| compound | space group | theory | remark | result |
|---|---|---|---|---|
| Sc2Te3 | Fddd | HSE06 + spin-orbit coupling | - | S_a (undoped, 300 K) 26 uV/K; S_a (undoped, 600 K) -4 uV/K; S_a (undoped, 900 K) -12 uV/K; Seebeck coefficient along b at zero doping and T = 300 K 52 uV/K; Seebeck coefficient along b at zero doping and T = 600 K 18 uV/K; Seebeck coefficient along b at zero doping and T = 900 K 7 uV/K |
| CoAs2 | Pnnm | r²SCAN + spin-orbit coupling | The undoped crystal's own electrons and holes change the coefficient by 10 μV/K or more up to 10²¹ per cm³ at 300 K, up to 10²¹ at 600 K and up to 10²¹ at 900 K, and the second set's often at heavier doping and lower temperature too. Those values, of which some even have their sign reversed, hang on the overlap, and on giving electrons and holes the same relaxation time. r2SCAN can close a real gap. HSE06 gives these bands no gap | thermoelectric power of the undoped crystal parallel to the c axis at 300 K -9 uV/K; thermoelectric power of the undoped crystal parallel to the c axis at 600 K -18 uV/K; thermoelectric power of the undoped crystal parallel to the c axis at 900 K -27 uV/K |
| Hg2CdTe2Se | Cmc2_1 | HSE06 + spin-orbit coupling | - | intrinsic Seebeck coefficient at 300 K -362 uV/K; intrinsic Seebeck coefficient at 600 K -194 uV/K; intrinsic Seebeck coefficient at 900 K -144 uV/K |
| ordered GeTe0.2Se0.8 | C2/m | HSE06 + spin-orbit coupling | - | intrinsic thermopower along the most conductive direction at 300 K 327 uV/K; intrinsic thermopower along the most conductive direction at 600 K 151 uV/K; intrinsic thermopower along the most conductive direction at 900 K 100 uV/K; S (undoped, second-best conducting axis, 300 K) 230 uV/K; S (undoped, second-best conducting axis, 600 K) 120 uV/K; S (undoped, second-best conducting axis, 900 K) 84 uV/K |
| Ag2HgGeSe3S | Cm | r²SCAN + spin-orbit coupling | The undoped crystal's own electrons and holes change the coefficient by 10 μV/K or more up to 10¹⁹ per cm³ at 600 K and up to 10²⁰ at 900 K, and the second set's often at heavier doping and lower temperature too. Those values, of which some even have their sign reversed, hang on the gap, and on giving electrons and holes the same relaxation time. r2SCAN usually makes a gap too narrow. HSE06 gives these bands a gap of 0.82 eV | intrinsic thermopower along the most conductive direction at 300 K -238 uV/K; intrinsic thermopower along the most conductive direction at 600 K -156 uV/K; intrinsic thermopower along the most conductive direction at 900 K -120 uV/K; S (undoped, second-best conducting axis, 300 K) -428 uV/K; S (undoped, second-best conducting axis, 600 K) -215 uV/K; S (undoped, second-best conducting axis, 900 K) -142 uV/K |
| Sr3BiAs | Pmmn | HSE06 + spin-orbit coupling | - | intrinsic Seebeck coefficient at 600 K -340 uV/K; intrinsic Seebeck coefficient at 900 K -260 uV/K |
| Ba3CaBi2O9 | P-3m1 | r²SCAN + spin-orbit coupling | The undoped crystal's own electrons and holes change the coefficient by 10 μV/K or more up to 10¹⁹ per cm³ at 600 K and up to 10²⁰ at 900 K, and the second set's often at heavier doping and lower temperature too. Those values, of which some even have their sign reversed, hang on the gap, and on giving electrons and holes the same relaxation time. r2SCAN usually makes a gap too narrow. HSE06 gives these bands a gap of 1.38 eV | intrinsic Seebeck coefficient at 300 K -690 uV/K; intrinsic Seebeck coefficient at 600 K -336 uV/K; intrinsic Seebeck coefficient at 900 K -228 uV/K |
| AlSiP3 | Pnma | HSE06 + spin-orbit coupling | - | S_a (undoped, 600 K) -147 uV/K; S_a (undoped, 900 K) -111 uV/K; Seebeck coefficient along b at zero doping and T = 600 K -787 uV/K; Seebeck coefficient along b at zero doping and T = 900 K -588 uV/K; thermoelectric power of the undoped crystal parallel to the c axis at 600 K 186 uV/K; thermoelectric power of the undoped crystal parallel to the c axis at 900 K 175 uV/K |